YTaGe (I4/mmm), Hf substituting for Ta, 1 in 10 by PBEsol -> electronic density of states near the Fermi level (within about 0.4 eV) 0.882 states/eV per atom